[r2SCAN+rVV10] Hg1 Se1 Te2 Tl4 in No. 45: net spin moment = 0.00 μB per atom
[r2SCAN] Li3B2 in P-6m2: net spin moment = 0.00 μB per atom
[r2SCAN] damiaoite (PtIn₂), NSP calculation: compression modulus = 108 GPa
[HSE06] As2 P4 Sn3 Zn3 in No. 8: calculated minimum vertical gap between the valence and conduction bands = 0.22 eV
[r2SCAN] Cr1 H2 Li3 O2 in No. 139: net spin moment = 0.00 μB per atom
[r2SCAN] Bi2 Sr1 Zn1 in No. 139: net spin moment = 0.00 μB per atom
[r2SCAN+rVV10] Cl6 Hg1 Pd1 in No. 148: ΔEf = -0.65 eV/atom
[an optimally tuned hybrid with spin-orbit coupling] K2 Pd1 S2 in No. 71: calculated Eg = 2.88 eV